An In atom (bonded to 5 O; 2.56 Å from the defect) at interstitial H (charge +1; as a hydroxyl; nearest metals In at 2.6 Å, Zn at 2.6 Å, Ga at 2.7 Å, In at 2.8 Å and Zn at 2.8 Å) in low-density a-InGaZnO₄ (ρ = 5.24 g/cm³) was studied in LAK on r2SCAN geometries (remark: such values missed their lab check, which had only other elements; a learned potential made the glass), where its quadrupole coupling C_Q of ¹¹⁵In equals -200 MHz.
an isolated pair of neutral Pd and Lu atoms (lowest electronic state found, head-on collision, by centre-of-mass energy) was studied in scalar-relativistic MP2 (remark: not checked against measurements), where its distance of closest approach (at 1 eV) equals 1.759 Å, its distance of closest approach (at 3 eV) equals 1.698 Å, its distance of closest approach (at 10 eV) equals 1.568 Å, its distance of closest approach (at 30 eV) equals 1.389 Å, its distance of closest approach (at 100 eV) equals 1.154 Å and its distance of closest approach (at 300 eV) equals 0.938 Å.